Simulation summary

Formula	Symmetry	System	Functional	Result
Hf2CoCuSn2	P-42c, #112	-	r²SCAN	formation enthalpy -0.4 eV/atom
MgCrVF6	Pmn21, #31	-	r²SCAN	magnetization M 0.0 μB/atom
(001)-oriented In2Te surface	P4/nmm, #129	-	r²SCAN+rVV10	work function Φ 3.9 eV
MgWMo2N6	R3m, #160	-	r²SCAN	elastic shear modulus 217 GPa; E 527 GPa
TaGaSi	Cmcm	-	r²SCAN+D4	mean atomic volume 15 Å³/atom
TaWMo2	Fm-3m, #225	spin-orbit: if heavy	the Boltzmann equation for a metal (on r²SCAN's electron-phonon coupling, with PBEsol's spin-orbit correction)	phonon-limited electrical resistivity at room temperature 5.34 μΩ-cm; lowest principal value of ρ_e-ph at room temperature from r2SCAN with any correction for spin-orbit interaction 5.34 μΩ-cm; ratio of worst-direction to best-direction resistivity in r2SCAN, after any SOC correction 1.00; conduction-electron mean free path at room temperature calculated with r2SCAN plus any correction for spin-orbit interaction 18.6 nm; Drude momentum relaxation time of electrons at room temperature in r2SCAN, with any spin-orbit coupling correction included 19.2 fs; r2SCAN square-wire resistivity ρ (w = 8 nm, T = 300 K, any SOC correction included) 18.2 μΩ-cm
LiSc2CoC4	Immm, #71	-	PBEsol	incompressibility 166 GPa
(100)-oriented AsTeSe4 surface	C2/m, #12	-	r²SCAN+D4	work function Φ 5.5 eV
Li8ZrW6N12	P-31m, #162	-	Slack's formula on r²SCAN's elastic constants	lattice thermal conductivity at room temperature from the Slack model 22.9 W m-1 K-1
Au2Al7N7	P3m1, #156	-	r²SCAN	magnetization M 0.0 μB/atom
La3CI6	P-1	temperature: 300	Boltzmann equation in r²SCAN	average κ_L (r2SCAN, 300 K) 0.34 W m-1 K-1; r2SCAN BTE phonon thermal conductivity κ_ph in the direction of poorest heat conduction at room temperature 0.25 W m-1 K-1; ratio of maximum to minimum directional lattice thermal conductivity at room temperature from the Boltzmann transport equation with the r2SCAN functional 1.72; mean relative phonon linewidth at room temperature (BTE, r2SCAN) 3.42 %; coherence fraction κ_C/(κ_P + κ_C) at room temperature from r2SCAN BTE calculations 21.62 %
Sc6Si10O29	C2	-	HSE06	theoretical direct band gap 6.69 eV
NaSr2C6S2	R3m	spin-orbit: if heavy	r²SCAN	r2SCAN square-wire resistivity ρ (w = 8 nm, T = 300 K, any SOC correction included) 19.9 μΩ-cm
Li4ZrTi3Pd4In4	P-43m, #215	temperature: 300	Boltzmann equation in PET-MAD, on a structure that the potential relaxed and DFT didn't	fraction of the scattering of heat-carrying phonons arising from four-phonon (4ph) processes at room temperature in a Boltzmann transport calculation with a machine learning interatomic potential (MLIP) 6.7 %; phonon mean free path at which the normalized cumulative κ_L reaches 0.5 (BTE with an MLFF, T = 300 K) 26.0 nm; 300 K lattice thermal conductivity (LTC) along a from the Peierls–Boltzmann equation using a machine-learned potential 3.40 W m-1 K-1; MLIP-BTE κ_l ∥ b at room temperature 3.40 W m-1 K-1; κ_ph ∥ c (300 K, BTE, ML potential) 3.40 W m-1 K-1
Mn2CoPd	Fm-3m, #225	-	r²SCAN	incompressibility 153 GPa
GdIr3O6	C2/m	(001) surface	r²SCAN	ionization potential (IP) 1.9 eV
T12-Si	-	-	r²SCAN	formation enthalpy 0.1 eV/atom
MnFeO3	P21	-	r²SCAN+U	formation enthalpy -1.8 eV/atom
Cu6Cr3RhMo4O24	R-3, #148	-	r²SCAN	magnetization M 0.1 μB/atom
MgGaAlSiN4	I-4, #82	-	the Bethe-Salpeter equation (on r²SCAN's bands)	lowest singlet exciton binding energy from the Bethe–Salpeter equation 0.213 eV; E(first bright exciton) − E(S_1) 203 meV; splitting between the lowest singlet and the first non-dark singlet 203 meV; E(S_1) − E(T_1) 19.3 meV
LiAlW2Si3N8	P21/m, #11	-	r²SCAN	formation enthalpy -1.1 eV/atom
Mg15CdTe32	R-3	-	HSEsol	theoretical energy gap 1.7 eV
InS	Pnnm, #58	-	strained cells' levels (r²SCAN, without spin-orbit coupling)	deformation potential constant for holes 1.2 eV
Pa3Ir3Sb4	I-43d, #220	-	r²SCAN	high-frequency dielectric constant 29.72; lowest zone-center optical phonon frequency 68 1/cm; highest optical phonon frequency for q → 0 including the nonanalytic term 193 1/cm
RbAuAl2Te4	P-1, #2	-	r²SCAN	incompressibility 9 GPa
Be5Te4Se	I-4, #82	-	r²SCAN+rVV10	magnetization M 0.0 μB/atom
ZrRhSi	P-62m, #189	-	PBEsol	formation enthalpy -1.1 eV/atom
Bi2O3	C2/c	-	r²SCANh	magnetization M 0.0 μB/atom
Y2SeI2	P-3m1, #164	-	r²SCAN+rVV10	mean atomic volume 31 Å³/atom
HfO2	Pbca, #61	wavelength: 213, thickness: 1200, diameter: 40, bias: 3, gap: HSE06, bands: semilocal	HSE06, with r²SCAN's spin-orbit correction	theoretical photodiode band gap 5.65 eV
Na6Fe3(PO4)4	I-43d, #220	-	r²SCAN+U	formation enthalpy -2.3 eV/atom
CdAs2	P21/c, #14	-	r²SCAN+rVV10	elastic shear modulus 20 GPa; E 53 GPa